Computed values

formula; symmetry; case; theory; remark; ¹⁷O principal hyperfine coupling constant (smallest in magnitude) [MHz]; ¹⁷O HFC principal value Aii (second largest in magnitude) [MHz]; principal component of A(¹⁷O) with the largest absolute value [MHz]; core spin-polarisation contribution to A_iso(¹⁷O) [MHz]
ZrSiO4; I41/amd; Al on Si's site, charge 0, spin 1/2, about Cs symmetry, nucleus: O with 1 Si at 1.63 Å and 2 Zr at 2.13 to 2.31 Å, 2.8 Å from the atom with the most spin, mean of 2 alike; HSE06; a lower, rearranged state exists; 0.42; 0.56; -15.5; 4.21